Relaxed structures from a DFT study of interstitial Cu at the perfect screw dislocation in GaAs (F-43m)

They can include metastable forms and reference structures, such as a clean host or a free molecule. Learned potentials proposed many of the starting structures, and made any amorphous part.

The defect in the dipole's cell (As288CuGa288, charge -1), relaxed in r2SCAN:
577
Lattice="21.2493 -19.6576 2.0034 20.655 19.6576 -2.0062 0 0 16.0337" pbc="T T T"
Ga 30.103 10.233 -0.967
As 13.838 9.356 -0.761
As 27.773 9.465 -0.752
Ga 13.838 6.9 -0.681
As 25.465 6.178 -0.551
Ga 16.154 10.184 -0.6
Ga 23.126 10.26 -0.566
As 16.15 12.638 -0.572
Ga 25.43 13.563 -0.594
As 18.512 6.121 -0.501
Ga 20.823 6.963 -0.481
As 20.813 9.418 -0.529
As 23.118 12.717 -0.509
Ga 18.459 13.477 -0.478
Ga 18.542 3.669 -0.353
As 18.433 15.93 -0.338
Ga 20.733 16.783 -0.302
Ga 23.214 0.433 -0.041
Ga 40.711 0.397 0.02
As 20.653 19.232 -0.037
Ga 5.791 0.485 0.114
As 25.69 -3.663 0.403
Ga 14.121 -2.956 0.386
As 5.688 2.924 0.387
Ga 35.962 3.601 0.439
Ga 28.001 -2.808 0.487
Ga 30.004 0.489 0.527
As 33.654 2.742 0.63
Ga 8.004 3.698 0.622
As 11.852 -3.883 0.696
As 8.01 6.163 0.735
As 30.404 -6.94 0.84
Ga 11.809 -6.298 0.776
Ga 31.279 6.954 0.912
As 10.337 9.401 0.981
As 31.287 9.414 0.988
As 9.458 -6.968 1.123
Ga 10.331 6.941 1.064
Ga 32.711 -6.121 1.184
As 28.932 6.259 1.228
Ga 12.668 10.18 1.201
As 32.687 -3.643 1.263
As 12.73 2.784 1.334
Ga 28.95 3.832 1.31
Ga 26.612 10.289 1.291
As 15.021 6.087 1.367
As 17.327 9.376 1.42
As 24.295 9.456 1.425
As 26.614 12.749 1.363
Ga 14.981 13.454 1.42
Ga 7.045 -2.765 1.527
Ga 15.035 3.631 1.523
As 21.989 6.156 1.533
Ga 17.335 6.921 1.478
Ga 24.301 7 1.457
Ga 19.64 10.215 1.474
As 19.63 12.669 1.517
Ga 21.938 13.513 1.518
As 4.743 -3.636 1.581
Ga 35.015 -2.914 1.576
As 26.658 2.901 1.607
As 10.718 -0.568 1.665
As 19.706 2.849 1.691
Ga 22.009 3.701 1.679
As 21.906 15.966 1.67
As 34.86 -0.469 1.906
Ga 12.951 0.369 1.923
As 17.49 -0.457 2.031
As 24.319 -0.399 2.019
Ga 2.276 0.439 2.001
Ga 19.777 0.402 1.981
Ga 26.589 0.428 1.955
Ga 37.19 0.369 2
As 6.968 -0.33 2.092
As 20.001 -16.81 2.294
Ga 22.303 -15.956 2.309
As 22.189 -3.696 2.299
Ga 17.566 -2.908 2.281
Ga 24.49 -2.84 2.34
As 22.28 -13.501 2.447
As 19.917 -6.992 2.448
As 15.266 -3.754 2.408
As 37.161 2.811 2.391
Ga 4.531 3.731 2.408
Ga 17.617 -12.75 2.495
Ga 24.592 -12.662 2.52
As 17.614 -10.29 2.547
Ga 19.927 -9.449 2.496
Ga 15.276 -6.208 2.543
Ga 22.227 -6.149 2.452
As 15.302 -13.588 2.596
As 24.591 -10.205 2.551
As 26.909 -6.904 2.611
As 29.26 -3.617 2.619
Ga 10.613 -2.913 2.617
Ga 26.905 -9.359 2.683
As 9.178 3.013 2.724
Ga 12.962 -9.48 2.763
As 12.966 -7.029 2.777
Ga 29.24 -6.087 2.785
Ga 32.465 3.649 2.762
As 32.469 6.114 2.848
Ga 29.98 0.645 3.032
Ga 30.11 10.252 3.044
Ga 9.082 0.609 3.071
As 11.525 6.106 3.136
As 33.919 -7.028 3.179
Ga 8.289 -6.097 3.191
Ga 11.527 3.641 3.232
As 13.843 9.36 3.247
Ga 31.568 -2.892 3.338
As 30.112 3.056 3.297
Ga 13.848 6.906 3.329
Ga 27.768 7.037 3.273
As 27.775 9.487 3.271
As 8.316 -3.626 3.364
Ga 16.158 10.186 3.406
Ga 23.122 10.253 3.446
As 16.155 12.64 3.431
Ga 25.425 13.555 3.408
As 18.505 6.111 3.51
As 25.461 6.193 3.458
Ga 20.818 6.956 3.529
As 20.808 9.412 3.481
As 23.113 12.71 3.5
Ga 18.464 13.48 3.527
As 36.22 -3.751 3.553
Ga 3.548 -2.832 3.643
As 16.221 2.811 3.593
Ga 25.479 3.737 3.583
Ga 38.52 -2.906 3.686
As 23.174 2.89 3.704
Ga 18.533 3.656 3.663
As 18.442 15.934 3.667
Ga 20.739 16.788 3.708
As 38.445 -0.455 3.937
As 3.398 -0.392 3.979
As 20.93 -0.429 4.009
As 27.874 -0.33 3.952
Ga 16.268 0.373 3.981
Ga 23.195 0.441 3.985
Ga 40.739 0.399 3.996
As 20.667 19.238 3.969
As 13.94 -0.482 4.078
Ga 5.662 0.441 4.069
Ga 33.887 0.354 4.073
As 23.477 -16.771 4.288
Ga 18.817 -16.005 4.331
As 18.729 -3.731 4.301
Ga 21.027 -2.877 4.272
Ga 18.756 -6.184 4.446
As 25.688 -3.641 4.404
Ga 14.08 -2.926 4.396
As 31.644 -0.562 4.361
As 5.711 2.908 4.395
As 18.795 -13.546 4.478
As 25.759 -13.474 4.53
Ga 21.107 -12.701 4.461
As 21.1 -10.244 4.502
Ga 23.415 -9.402 4.538
As 16.448 -7.024 4.533
As 23.407 -6.945 4.481
Ga 27.993 -2.77 4.468
Ga 35.979 3.627 4.463
Ga 14.14 -12.763 4.647
Ga 16.453 -9.479 4.569
Ga 25.723 -6.099 4.571
As 33.677 2.779 4.65
Ga 28.073 -12.654 4.701
As 14.142 -10.31 4.718
As 28.076 -10.203 4.707
As 11.746 -3.66 4.684
Ga 7.998 3.833 4.681
As 30.414 -6.971 4.846
Ga 11.759 -6.146 4.778
As 7.987 6.253 4.758
Ga 30.404 -9.424 4.933
Ga 31.278 6.948 4.918
As 10.341 9.407 4.99
As 31.286 9.409 4.993
As 9.45 -6.941 5.14
Ga 10.334 6.953 5.069
Ga 32.767 -6.291 5.179
As 32.808 -3.874 5.249
As 28.939 6.223 5.243
Ga 12.679 10.153 5.229
Ga 28.926 3.776 5.345
Ga 26.599 10.303 5.303
As 12.722 2.735 5.374
As 15.013 6.073 5.382
As 17.324 9.374 5.429
As 24.291 9.451 5.438
As 26.597 12.753 5.378
Ga 14.996 13.439 5.435
Ga 7.061 -2.807 5.502
Ga 15.031 3.61 5.544
As 21.987 6.156 5.546
Ga 17.329 6.916 5.489
Ga 24.299 6.992 5.474
Ga 19.638 10.217 5.484
As 19.631 12.674 5.527
Ga 21.942 13.52 5.528
As 4.746 -3.651 5.583
Ga 35.08 -2.951 5.578
As 26.63 2.931 5.604
Ga 9.043 0.557 5.676
As 19.715 2.85 5.703
Ga 22.02 3.701 5.693
As 21.914 15.976 5.679
Ga 26.649 0.482 5.875
As 17.505 -0.459 5.989
As 35.118 -0.509 5.959
As 6.833 -0.386 6.025
As 24.372 -0.385 6.002
Ga 2.297 0.441 6.037
Ga 19.791 0.401 5.976
Ga 37.366 0.365 6.013
Ga 12.852 0.331 6.139
As 20.003 -16.812 6.297
Ga 22.304 -15.963 6.312
As 22.199 -3.687 6.312
Ga 17.563 -2.908 6.28
Ga 24.501 -2.829 6.35
As 15.263 -3.759 6.392
As 37.192 2.802 6.394
Ga 4.531 3.73 6.389
As 22.283 -13.507 6.453
Ga 17.624 -12.739 6.508
Ga 24.593 -12.665 6.529
Ga 19.932 -9.441 6.508
As 19.922 -6.985 6.46
Ga 15.277 -6.213 6.54
Ga 22.232 -6.142 6.462
As 15.312 -13.571 6.617
As 17.619 -10.28 6.561
As 24.586 -10.212 6.557
As 26.899 -6.934 6.611
As 29.228 -3.669 6.588
Ga 12.96 -9.48 6.739
Ga 26.905 -9.389 6.683
As 12.959 -7.024 6.726
As 9.171 2.871 6.656
Ga 29.225 -6.124 6.78
Ga 10.61 -3.012 6.83
Ga 32.442 3.63 6.782
As 31.641 -0.593 6.94
As 32.458 6.102 6.858
Ga 31.573 -3.032 7.149
As 10.698 -0.587 7.089
As 11.508 6.103 7.141
Ga 30.106 10.242 7.052
As 33.943 -7.069 7.216
Ga 8.267 -6.102 7.213
Ga 11.48 3.642 7.209
As 30.096 2.947 7.293
Ga 13.84 6.893 7.345
Ga 27.762 7.052 7.262
As 13.841 9.345 7.272
As 27.769 9.493 7.27
As 8.272 -3.645 7.404
Ga 16.156 10.178 7.42
Ga 25.428 13.564 7.428
As 18.512 6.124 7.52
As 25.468 6.182 7.472
Ga 20.823 6.965 7.54
As 20.811 9.421 7.492
Ga 23.124 10.263 7.456
As 16.155 12.631 7.451
As 23.114 12.72 7.513
Ga 18.462 13.476 7.542
As 36.242 -3.77 7.577
Ga 3.561 -2.823 7.649
As 16.244 2.817 7.61
Ga 25.499 3.721 7.63
Ga 38.537 -2.915 7.7
As 23.19 2.887 7.722
Ga 18.544 3.672 7.67
As 18.442 15.929 7.688
Ga 20.739 16.786 7.72
As 27.689 -0.441 7.934
Ga 33.806 0.292 7.949
As 38.525 -0.467 7.966
As 3.488 -0.379 8.003
As 20.955 -0.417 8.026
Ga 16.429 0.382 7.984
Ga 23.261 0.437 8.004
Ga 40.781 0.403 8.013
As 20.665 19.235 7.987
As 14.188 -0.502 8.065
Ga 5.79 0.485 8.13
Ga 29.836 0.623 8.09
As 23.476 -16.768 8.299
Ga 18.833 -15.997 8.342
As 18.727 -3.719 8.309
Ga 21.031 -2.868 8.284
As 25.682 -3.67 8.41
Ga 14.123 -2.952 8.405
As 5.688 2.925 8.403
As 18.805 -13.543 8.485
As 25.763 -13.473 8.541
Ga 21.113 -12.701 8.467
As 21.103 -10.246 8.509
Ga 23.415 -9.407 8.547
As 16.44 -7.014 8.544
As 23.403 -6.955 8.488
Ga 18.752 -6.175 8.455
Ga 28 -2.847 8.483
Ga 35.974 3.592 8.458
Ga 16.445 -9.473 8.579
Ga 25.717 -6.121 8.575
As 33.663 2.727 8.638
Ga 8.003 3.698 8.639
Ga 14.128 -12.751 8.661
Ga 28.07 -12.634 8.744
As 14.124 -10.285 8.727
As 28.074 -10.187 8.732
As 11.854 -3.879 8.715
As 30.412 -6.96 8.849
Ga 11.811 -6.294 8.795
As 8.009 6.163 8.753
Ga 30.407 -9.416 8.944
Ga 31.295 6.963 8.93
As 10.335 9.403 9
As 31.294 9.421 9.004
As 9.459 -6.961 9.141
Ga 10.329 6.944 9.082
Ga 32.755 -6.227 9.158
As 32.767 -3.794 9.202
As 28.942 6.29 9.235
Ga 12.665 10.182 9.233
Ga 28.974 3.874 9.327
Ga 26.613 10.289 9.321
As 12.728 2.786 9.353
As 15.018 6.093 9.396
As 17.324 9.379 9.444
As 24.296 9.456 9.445
As 26.614 12.75 9.386
Ga 14.978 13.45 9.44
Ga 7.041 -2.764 9.547
Ga 15.032 3.636 9.545
Ga 17.333 6.924 9.499
Ga 24.304 6.999 9.48
Ga 19.637 10.218 9.496
As 19.625 12.672 9.543
Ga 21.933 13.516 9.541
As 4.739 -3.634 9.604
Ga 35.063 -2.921 9.564
As 26.704 2.904 9.626
As 21.992 6.156 9.554
As 10.713 -0.566 9.682
As 19.715 2.85 9.711
Ga 22.02 3.699 9.703
As 21.899 15.969 9.697
As 35.083 -0.478 9.904
Ga 12.946 0.372 9.941
Ga 2.285 0.439 10.023
Ga 19.799 0.403 10.008
Ga 26.742 0.432 10.002
Ga 37.348 0.362 9.976
As 17.505 -0.452 10.053
As 24.429 -0.386 10.063
As 6.959 -0.329 10.114
As 20.015 -16.807 10.309
Ga 22.312 -15.951 10.325
As 22.211 -3.686 10.318
Ga 17.572 -2.904 10.3
As 15.271 -3.75 10.426
Ga 24.521 -2.835 10.368
As 37.184 2.801 10.404
Ga 4.533 3.733 10.426
As 22.284 -13.498 10.464
Ga 17.621 -12.748 10.513
Ga 24.594 -12.661 10.536
Ga 19.931 -9.444 10.513
As 19.924 -6.987 10.465
Ga 22.236 -6.141 10.47
Ga 30.061 0.757 10.538
As 15.308 -13.593 10.613
As 17.618 -10.287 10.564
As 24.591 -10.205 10.567
As 26.906 -6.911 10.621
Ga 15.281 -6.204 10.561
As 29.245 -3.635 10.612
Ga 10.612 -2.911 10.634
Ga 26.904 -9.362 10.697
As 9.176 3.016 10.742
Ga 12.968 -9.473 10.781
As 12.97 -7.023 10.795
Ga 29.236 -6.096 10.786
Ga 32.508 3.651 10.773
As 32.486 6.116 10.862
As 31.988 -0.592 10.999
Ga 9.077 0.611 11.088
Ga 30.111 10.249 11.062
As 33.915 -7.028 11.215
Ga 8.288 -6.095 11.21
Ga 31.593 -2.959 11.156
As 11.523 6.112 11.156
As 30.162 3.065 11.281
Ga 11.524 3.645 11.251
Ga 27.784 7.009 11.307
As 13.832 9.381 11.284
As 27.782 9.467 11.295
As 8.314 -3.625 11.382
Ga 13.841 6.922 11.357
Ga 16.152 10.194 11.429
Ga 25.424 13.554 11.429
As 18.505 6.112 11.527
As 25.47 6.182 11.475
Ga 20.817 6.957 11.545
As 20.808 9.413 11.499
Ga 23.121 10.254 11.464
As 16.142 12.648 11.462
As 23.113 12.71 11.518
As 36.215 -3.758 11.574
As 16.22 2.81 11.609
Ga 25.504 3.723 11.605
Ga 18.452 13.484 11.553
Ga 38.514 -2.907 11.709
Ga 3.543 -2.83 11.667
As 23.195 2.884 11.723
Ga 18.532 3.657 11.677
As 18.422 15.938 11.7
Ga 20.723 16.79 11.735
As 38.471 -0.457 11.98
As 3.389 -0.391 12.01
As 20.972 -0.425 12.029
Ga 33.922 0.342 12.031
Ga 16.265 0.372 11.993
Ga 23.255 0.434 12.015
Ga 40.755 0.398 12.033
As 20.645 19.238 12.02
As 13.936 -0.482 12.092
As 28.072 -0.325 12.104
Ga 5.655 0.443 12.094
As 23.481 -16.769 12.307
Ga 18.826 -15.996 12.347
As 18.74 -3.727 12.317
Ga 21.042 -2.875 12.29
As 25.719 -3.637 12.424
Ga 14.078 -2.926 12.411
As 5.71 2.911 12.414
As 18.803 -13.54 12.495
As 25.762 -13.471 12.548
Ga 21.113 -12.695 12.477
As 21.105 -10.239 12.519
As 23.415 -6.94 12.498
Ga 18.762 -6.181 12.463
Ga 28.043 -2.778 12.515
Ga 35.971 3.611 12.477
Ga 16.458 -9.475 12.586
Ga 23.42 -9.397 12.555
As 16.454 -7.02 12.55
Ga 25.732 -6.094 12.586
Ga 14.15 -12.757 12.663
Ga 28.075 -12.648 12.718
As 14.148 -10.306 12.734
As 28.077 -10.196 12.724
As 11.744 -3.661 12.7
As 33.67 2.757 12.676
Ga 7.998 3.838 12.7
Ga 11.759 -6.147 12.795
Cu 30.477 -0.188 12.827
As 7.988 6.26 12.776
Ga 30.403 -9.406 12.948
As 30.405 -6.951 12.86
Ga 31.278 6.933 12.932
As 10.336 9.424 13.007
As 31.284 9.397 13.008
Ga 10.334 6.966 13.087
As 9.45 -6.944 13.157
Ga 32.741 -6.205 13.185
As 32.733 -3.774 13.234
As 28.96 6.141 13.264
Ga 12.657 10.217 13.254
Ga 26.603 10.291 13.32
As 12.721 2.735 13.389
Ga 28.964 3.662 13.419
As 15.013 6.074 13.397
As 17.324 9.375 13.446
As 26.6 12.743 13.394
Ga 7.06 -2.807 13.52
Ga 17.328 6.917 13.504
Ga 24.3 6.987 13.486
As 24.293 9.446 13.451
Ga 19.638 10.217 13.501
As 19.63 12.673 13.544
Ga 14.971 13.461 13.459
Ga 21.941 13.519 13.544
As 4.746 -3.651 13.603
Ga 35.034 -2.95 13.577
As 26.637 2.905 13.633
Ga 15.029 3.61 13.559
As 21.988 6.153 13.558
Ga 9.042 0.559 13.694
As 19.714 2.848 13.712
Ga 22.019 3.699 13.701
As 21.912 15.974 13.696
As 17.501 -0.463 13.994
As 35.055 -0.516 13.978
As 6.834 -0.386 14.044
As 24.421 -0.39 14.049
Ga 19.785 0.398 13.975
Ga 37.315 0.357 14.027
Ga 26.723 0.462 13.964
Ga 2.28 0.44 14.071
Ga 12.849 0.33 14.154
As 20.006 -16.811 14.316
Ga 22.305 -15.96 14.33
As 22.21 -3.687 14.33
Ga 17.561 -2.911 14.292
As 15.261 -3.762 14.406
Ga 24.518 -2.834 14.37
As 37.181 2.799 14.412
Ga 4.529 3.732 14.408
As 22.285 -13.504 14.471
Ga 17.623 -12.742 14.525
Ga 24.596 -12.662 14.546
Ga 19.933 -9.442 14.525
As 19.925 -6.985 14.478
Ga 22.237 -6.142 14.48
As 15.312 -13.581 14.63
As 17.62 -10.282 14.578
As 24.589 -10.208 14.575
As 26.902 -6.926 14.631
Ga 15.275 -6.217 14.555
As 29.232 -3.65 14.633
Ga 26.907 -9.381 14.701
As 12.957 -7.029 14.741
As 9.171 2.872 14.673
Ga 12.958 -9.486 14.755
Ga 29.224 -6.102 14.802
Ga 10.61 -3.013 14.846
Ga 32.402 3.627 14.825
As 32.451 6.098 14.877
As 31.517 -0.467 14.983
As 10.696 -0.588 15.105
Ga 8.267 -6.106 15.229
Ga 31.548 -2.874 15.166
Ga 11.481 3.644 15.224
As 11.508 6.106 15.155
As 33.896 -6.983 15.252
Ga 27.774 7.015 15.271
As 8.272 -3.649 15.42
As 30.11 2.818 15.404
As 36.191 -3.748 15.601
As 16.243 2.812 15.621
Ga 25.485 3.721 15.643
Ga 38.494 -2.908 15.726
Ga 3.559 -2.822 15.666
As 23.175 2.884 15.73
Ga 33.676 0.324 15.903
As 38.425 -0.461 16.023
As 3.489 -0.38 16.023
As 20.92 -0.423 16.027
Ga 16.426 0.377 15.991
As 14.186 -0.506 16.076
As 27.782 -0.388 16.063
As 23.473 -16.766 16.319
As 18.72 -3.724 16.322
Ga 21.023 -2.873 16.293
Ga 18.824 -16.001 16.357
As 18.802 -13.546 16.502
Ga 21.111 -12.702 16.483
As 21.104 -10.247 16.527
As 23.406 -6.953 16.508
Ga 18.748 -6.18 16.47
As 25.764 -13.471 16.559
Ga 16.441 -9.477 16.595
Ga 23.416 -9.406 16.565
As 16.436 -7.019 16.56
Ga 25.721 -6.114 16.595
Ga 14.123 -12.759 16.673
As 14.12 -10.291 16.742
Ga 28.071 -12.628 16.763
As 28.076 -10.179 16.751
Ga 30.409 -9.402 16.965
